| Compound | System | Functional | Remark | Result |
|---|---|---|---|---|
| selenium–antimony neutral-atom pair in isolation | lowest electronic state found, head-on collision, by centre-of-mass energy | scalar-relativistic Hartree-Fock | not checked against measurements | minimum interatomic separation R_min in a collision at 1 eV 2.012 Å; minimum interatomic separation R_min in a collision at 3 eV 1.898 Å; minimum interatomic separation R_min in a collision at 10 eV 1.703 Å; minimum interatomic separation R_min in a collision at 30 eV 1.466 Å; minimum interatomic separation R_min in a collision at 100 eV 1.168 Å; minimum interatomic separation R_min in a collision at 300 eV 0.917 Å |
| anatase TiO2 with 4 In for Ti and 4 Sb for Ti in 8 formula units | lowest arrangement found, stress-free, space group I-4m2, the ideal anatase cell's axes a ≤ b | PBEsol on r2SCAN+rVV10 geometries | not checked against measurements | mean Born dynamical charge of oxygen in the a direction -2.11 e; average Born dynamical charge of O along b -2.11 e; site-averaged BEC of O along c -2.01 e |
| polar Pca2₁ phase of HfO2 with 6.25 cat.% V and N on 3.12% of anion sites | stress-free, one quasi-random Hf30V2O62N2 cell | PBEsol | not checked against measurements | unit-cell dimension a 5.237 Å; lattice constant b 5.000 Å; lattice constant c 5.032 Å |
| dissociative electron attachment to gas-phase SiHFClI yielding F⁻ and SiHClI | - | B2GP-PLYP-D3(BJ)//ωB97X-D3(BJ) | not checked against measurements | minimum energy thermochemically required for the reaction at 0 K 3.05 eV |
| interstitial H in amorphous Ga-Zn oxide (Ga:Zn = 1:2) | charge -1, as a hydroxyl whose O is bonded to Zn at 1.93 Å, Zn at 1.97 Å, Zn at 2.10 Å, with the next O 1.5 Å from H | r2SCAN | a learned potential made the glass; this method's wavenumbers just missed their lab check | harmonic O-H stretching frequency 2574 cm^-1; R_O-H 1.022 Å; QB(H) 0.63 e |
| amorphous InGaZnO4 of low density (5.53 g/cm³) | O atom (bonded to 3 In and 1 Zn; to 3 In without the defect; 3.51 Å from the defect) at interstitial H (charge +1; as a hydroxyl; nearest metals Zn at 2.6 Å, In at 2.7 Å, In at 2.8 Å, Ga at 3.2 Å and Ga at 3.2 Å) | HSE06 on r2SCAN geometries | such values missed their lab check; a learned potential made the glass; includes a lasting rearrangement of the glass | ¹⁷O NMR quadrupolar coupling parameter C_Q 2.13 MHz |
| phosphorus at the coincidence-lattice interface of ruthenium (0001) with the nitrogen-terminated (111) face of TiN | one solute atom per 1.01 nm², matched at 16:13 surface cells, rotated by 13.9°, TiN strained by 0.3% and 0.3% | RPBE | the same calculation in r2SCAN missed its lab check; an idealized interface, with no sites tried inside the TiN | effect of solute on work of separation, per solute atom, Rice-Wang (positive = cohesion-enhancing, negative = embrittling), Ru-side fracture surface carrying the solute -1.62 eV |
| gaseous RuCl2(CO)⁺ | quartet, cation of: carbonyldichlororuthenium | ωB97X-D3(BJ) | a ground state's spin is unsure | Ru–Cl distance (center to ligand) 2.162 Å; interatomic distance d(Ru-C) 1.943 Å; θ_C-Ru-Cl 96 °; ∠Cl–Ru–Cl 169 ° |
| isolated Ta atom on defective free-standing ML GaSe (one V_Se, upper face) | - | rev-vdW-DF2 on r2SCAN+rVV10 geometries | not checked against measurements; the atom pulls one of the sheet's from its place; leaving the opening costs more | permeation barrier across the sheet, referenced to the lowest-energy site 2.01 eV |
| gaseous Au(OH) | name: hydroxogold | ωB97M-V//ωB97X-D3(BJ) | - | E(cation, optimized) − E(cation, neutral geometry) -0.05 eV; change in anion energy upon geometry optimization from the neutral structure -0.12 eV |
| wurtzite GaN with Zn on 8.33% of the cation sites and Ta on 4.17% of the cation sites | stress-free, one quasi-random Ga42Zn4Ta2N48 cell, single domain | r2SCAN | not checked against measurements | elastic constant C11 338 GPa; elastic constant C12 130 GPa; elastic constant C13 100 GPa; elastic constant C33 366 GPa; elastic constant C44 90 GPa |
| hydrogenated amorphous silicon carbonitride (SiCN:H) with 21% H (modelled as Si46N32C26H28) | one N2 molecule, at one cell's bottleneck, in a ring of 11 Si, 5 C and 6 N atoms, centred 1.77 Å from the nearest atom of the undisturbed glass, closest contact N to H 2.08 Å | rev-vdW-DF2 on r2SCAN+rVV10 geometries | not checked against measurements; the glass is a bond-switching model; for the intact gas, which may also react with the glass; the top is approximate, as no saddle converged | permeation barrier (highest point on the lowest-barrier path through the glass, relative to the free gas) 0.73 eV |
| SiI3 adsorbed on the (110) facet of Mo5Si3 with Si as the terminating layer | - | optB88-vdW//rev-vdW-DF2 | the same calculation in rev-vdW-DF2 missed its lab check; some starts fell apart, so it may be short-lived | E_f [HI(g)/SiH4(g)/H2(g) reference] -3.70 eV |
| rutile modification of TiO2 | (110) film clamped to the lattice of SnO2, space group Ima2, the ideal rutile cell's axes a ≤ b | r2SCAN+rVV10 | not checked against measurements | length of lattice vector a 4.601 Å; lattice parameter b 4.601 Å; lattice parameter c 3.201 Å; volume per formula unit 33.81 Å³; maximum angular distortion of the unit cell from 90° 3.7 ° |
| amorphous In-Ga-Zn oxide (In:Ga:Zn = 3:1:2) | O atom (bonded to 3 In and 1 Zn; 3.60 Å from the defect) at an O vacancy (charge 0; the missing O was bonded to 2 In and 1 Ga; nearest metals In at 1.7 Å, In at 1.9 Å, Ga at 2.3 Å, In at 3.3 Å and In at 3.7 Å) | LAK on r2SCAN geometries | such values missed their lab check; a learned potential made the glass; it may ionize in a larger cell | ¹⁷O NMR quadrupolar coupling parameter C_Q 3.41 MHz |
| clean GaP(110) with adsorbed SiH4 | coverage 0.80 per nm², intact | HSE06-D3//r2SCAN+rVV10 | the same calculation in r2SCAN+rVV10 missed its lab check | energy of adsorption, negative when adsorption is favorable -0.49 eV |